[DFT-PBEsol] tetragonal Ca₄InSb [P4/mmm], (101) slab, film 17.2 angstroms in thickness: ionization potential = 1.49 eV
[ωB97X] trigonal HfSnS₄ [P3̄m1], Al substitutional on Sn, 25% Al substitution (remark: doubtful: the moment doesn't fit the electron count, so bands are partly filled on this k-mesh): calculated widest gap near the Fermi level = 0.695 eV, calculated gap between filled and empty levels = 0.000 eV, net spin moment of the cell = 0.625 μB, largest spin moment on one atom = 0.232 μB
[DFT (r2SCAN)] tetragonal Ir₂CuO₆ [P4₂/mnm]: lattice constant a = 4.465 Å, lattice constant c = 9.334 Å, density = 9.708 g/cm³, mean distance to the nearest neighbour = 1.921 Å, shortest distance between two atoms = 1.908 Å
[HSE06+D3(BJ)] monoclinic VPtS₂Se₂ [C2/m], two-dimensional (2D) nanosheet, thickness of 2 layers: largest spin moment on one atom = 1.350 μB
[r²SCAN+SOC] Sr2SnSb2 [P4/mbm], (100) surface, 12.3 Å film: surface energy = 0.34 J/m2
[DFT (r2SCAN)] NiWO4 [P2/c], Sb substituting for W, 1 in 4 (remark: not the ground state; doubtful): substitution energy = 4.55 eV
[PET-OMat-S (machine-learned potential)] monoclinic Cd₄ZnSe₃S₂ [C2]: shear modulus (Hill average) = 18.62 GPa, Young's modulus (Hill average) = 49.66 GPa, highest zone-centre vibration of the computed cell = 273.5 cm⁻¹, energy of mixing from Cd4ZnS5 and Cd4ZnSe5 in the I-4 structure = 3.680 meV/atom, Poisson's ratio (Hill average) = 0.333, longitudinal speed of sound in a polycrystal = 3.849 km/s
[DFT (LDA)] monoclinic Hf₃WO₈ [P2], neutral O-site vacancy (site 1 of 4), 24-atom cell, chemical potentials of the pure elements (remark: doubtful: it includes the strain energy of another functional's geometry): formation energy = 6.66 eV
[BEEF-vdW] monoclinic Y₁₁ScPd₂Ni₂ [Pm], dopants far apart: calculated gap between filled and empty levels = 0.000 eV
[SCAN] rhombohedral Na₃InCl₆ [R3], Pb substitutional on Na (site 3 of 3), 1/9 substitution: net spin moment of the cell = 1 μB, largest spin moment on one atom = 0.397 μB
[DFT-PBEsol] tetragonal Cu₂P [P4/nmm]: bulk modulus = 142 GPa
[hybrid DFT (HSE06)] w-AlN, Pt substitutional on Al, 1/36 substitution (remark: doubtful: it includes the strain energy of another functional's geometry): substitution energy = 7.74 eV
[r²SCAN+rVV10] Ni2SiO4 [Fd-3m], Ag substituting for Ni, 1 in 8 (remark: doubtful: it includes the strain energy of another functional's geometry): substitution energy = 3.55 eV
[hybrid DFT (HSE06)] ScNb2B4 [Immm]: calculated band gap = 0.00 eV
[rVV10] monoclinic Al₂Se₅ [C2/m], two-dimensional (2D) nanosheet, thickness of 4 layers: cleavage energy = 0.36 J/m2
[SG4] tetragonal TaRu₅Si₄ [P4/mmm] (remark: doubtful): density of states within about 0.2 eV of the Fermi level = 0.335 states/eV per atom
[OFR2] AgInSn2 [P4/mmm]: density of states within about 0.2 eV of the Fermi level = 0.412 states/eV per atom, mean Fermi velocity = 9.299 10⁵ m/s
[hybrid DFT (HSE06)] ZrSn3S5BrTe2 [Cm], far pair: density of states within about 0.4 eV of the Fermi level = 0.216 states/eV per atom
[hybrid DFT (HSE06)] trigonal Hf₂Pd₃In [P3̄m1], (101̄0) slab, film 8.0 angstroms in thickness: density of states within about 0.2 eV of the Fermi level = 0.523 states/eV per atom
[DFT (r2SCAN)] In2Al2AsSb3 [C2], Pb substituting for In, 1 in 8: calculated gap between filled and empty levels = 0.000 eV
[SG4] In3Ga4As7 [R3], neutral As vacancy (site 1 of 3), 28-atom cell, from the pure elements (remark: doubtful: it includes the strain energy of another functional's geometry): formation energy = 2.59 eV
[DFT (r2SCAN)] monoclinic InGa₂AlS₆ [C2/c], (001) slab, film 12.4 angstroms in thickness: surface energy = 0.49 J/m2
[rVV10] Nb2WMoSe8 [P1], neutral Se vacancy (site 5 of 8), 24-atom cell: density of states within about 0.4 eV of the Fermi level = 0.449 states/eV per atom
[hybrid DFT (HSE06)] monoclinic LaBrI₂ [P2₁/m], (010) slab, film 11.4 angstroms in thickness: ionization potential = 6.55 eV
[MACE-MPA-0 (machine-learned potential)] cubic Co₆BSnPb [F4̄3m]: shear modulus (Hill average) = 60.46 GPa, Young's modulus (Hill average) = 161.6 GPa, highest zone-centre vibration of the computed cell = 527.7 cm⁻¹, energy of mixing from Co6BSn2 and Co6BPb2 in the Fm-3m structure = 3.481 meV/atom, Poisson's ratio (Hill average) = 0.337, longitudinal speed of sound in a polycrystal = 4.904 km/s
[DFT (LDA)] hexagonal V₃WB₈ [P6/mmm] (remark: doubtful: it includes the strain energy of another functional's geometry): energy of mixing from VB2 and WB2 in the P6/mmm structure = -10.21 meV/atom
[r²SCAN+SOC] triclinic InAl₃SbAs₃ [P1] (remark: doubtful: it includes the strain energy of another functional's geometry): energy of mixing from InAl3Sb4 and InAl3As4 in the Cm structure = 22.56 meV/atom
[hybrid DFT (HSE06)] Ta2Mo2CN [P-3m1], (10-10) surface, 13.4 Å film: calculated band gap = 0.00 eV
[DFT (r2SCAN)] monoclinic TiVO₄ [P2₁/m], (010) slab, film 11.0 angstroms in thickness: surface energy = 0.45 J/m2
[HISS] rhombohedral Na₂SrSnI₆ [R3], Li substitutional on Na (site 2 of 2), 1/6 substitution: calculated widest gap near the Fermi level = 3.938 eV, calculated gap between filled and empty levels = 3.938 eV
[DFT (r2SCAN)] trigonal Cu₃O [P3̄1m]: density of states within about 0.4 eV of the Fermi level = 0.240 states/eV per atom
[hybrid DFT (HSE06)] SrScAs [I4/mmm], Na substituting for Sr, 1 in 10: density of states within about 0.4 eV of the Fermi level = 0.718 states/eV per atom